{"formula": "MoZn₃", "sg": "Pm3̄m, No. 221", "xc": "PBEsol", "density [g/cm³]": 8.81, "states at Fermi level [per eV per atom]": 0.24}